Computed values

Task: estimate the DFT (r2SCAN) result for Zn2SnO4 (P4122) with 6.25% Hf substitution for Zn (1.5×10²¹ cm⁻³) (periodic array of neutral dopants, site beside 6 O, at the undoped r2SCAN lattice, second-lowest competing form, moved to the site beside 4 O, site symmetry 2) (remark: not checked against measurements).
Answer: total-energy difference relative to the preferred form with 2 site symmetry 0.50 eV, average Hf nearest-neighbor distance 1.953 Å, shortest nearest-neighbour bond length at the hafnium atom 1.942 Å, length of the longest bond between hafnium and its nearest neighbours 1.964 Å and Hf off-center displacement 0.01 Å

Q: What does DFT (r2SCAN) give for Zn2SnO4 (P4122) with 12.5% W substitution for Zn (3.1×10²¹ cm⁻³) (periodic array of neutral dopants, site beside 6 O, at the undoped r2SCAN lattice, a competing form, site symmetry 1) (remark: not checked against measurements)?
A: The total-energy difference relative to the preferred form with 2 site symmetry is 0.49 eV, the average W nearest-neighbor distance is 2.131 Å, the shortest nearest-neighbour bond length at the tungsten atom is 1.810 Å, the length of the longest bond between tungsten and its nearest neighbours is 2.397 Å and the W off-center displacement is 0.31 Å.